First-principles data

HSE06 gives Al<sub>2</sub>Ga<sub>2</sub>BAs<sub>5</sub> (space group R3m, rhombohedral) (ε_[0001] = -1.2%, uniaxial) a lattice parameter a of 3.905 Å, a lattice parameter c of 47.42 Å, a ρ<sub>calc</sub> of 4.604 g/cc, a mean nearest-neighbour (NN) spacing of 2.331 Å, a shortest As–neighbor distance in the first coordination shell of 2.054 Å and a longest As bond length in the first coordination shell of 2.447 Å.